Computed values

Sc2ZrCo3 (space group P4/mmm) was studied in SevenNet-0 (machine-learned potential), where its bulk modulus equals 136 GPa.
Cl substituting for B in Ta3B2 (space group P4/mbm) (1 in 12) was studied in PBEsol, where its substitution energy equals 3.67 eV.
Within HSE06, Ga6P5As (space group P-4m2) is found to have a calculated widest gap near the Fermi level of 2.151 eV and a calculated gap between filled and empty levels of 2.151 eV.
Within r2SCAN, Cr substituting for Ga (CrGa) in Mn2CoGa (space group F-43m, no. 216) (1 in every 8 substituted) (remark: doubtful: the run may have ended in a false, metastable or unconverged electronic or spin state) is found to have a substitution energy of 1.42 eV.